Simulation summary

According to PBEsol, B-tantalum pentoxide (+6.75% shear strain between [001] and [010]) (remark: doubtful) has a hole mass (harmonic mean over directions) of 4.282 m_e.
According to r2SCAN, Cd4Mn2Se3Te3 in Pm has a hole mass (harmonic mean over directions) of 0.236 m_e and a largest spin moment on one atom of 4.348 μB.
At the rSCAN level, KLiNb2O6 in C2 (+2.4% biaxial strain in the (001) plane) (remark: doubtful) shows a hole mass (harmonic mean over directions) of 1.949 m_e.
According to PBE, tetragonal barium titanate in P4mm (remark: doubtful) has a hole mass (harmonic mean over directions) of 1.253 m_e.
At the LDA level, thortveitite-type zinc pyrovanadate (-1.2% uniaxial strain along [100]) shows a hole mass (harmonic mean over directions) of 2.597 m_e, an energy relative to the unstrained cell of 0.597 meV/atom and a uniaxial stress, positive in tension of -1.420 GPa.
According to rev-vdW-DF2, AlB3N3Sb in Imm2 has a hole mass (harmonic mean over directions) of 0.516 m_e.
According to PBEsol, CdMg2O6Zn3 in P3m1 has a hole mass (harmonic mean over directions) of 1.093 m_e.
According to PBE+D4, InGa2AlO6 in Cm has a hole mass (harmonic mean over directions) of 5.665 m_e.
At the PBEsol level, a freestanding sheet of S2Se4Sn3 shows a hole mass (harmonic mean over directions) of 0.403 m_e.
According to rev-vdW-DF2, Mo3S3Te5W in Pm has a hole mass (harmonic mean over directions) of 2.121 m_e.
At the PBEsol level, tetragonal PbTiO3 in P4mm shows a hole mass (harmonic mean over directions) of 0.469 m_e.
At the r2SCAN level, Mg4S3Te in Pm (+2.25% uniaxial strain along [010], other dimensions held) shows a hole mass (harmonic mean over directions) of 0.740 m_e, an energy relative to the unstrained cell of 3.165 meV/atom and a uniaxial stress, positive in tension of 1.774 GPa.